| crystal | symmetry | expt. | theory | computed band gap [eV] |
|---|---|---|---|---|
| NaAg3HfS4 | P-43m, #215 | - | evGW0@r2SCAN | 2.56 |
| PtS2 | P6_3mc, #186 | PtS2 (P-3m1): band gap = 0.95 eV (layer-type structure) | LDA | 0.56 |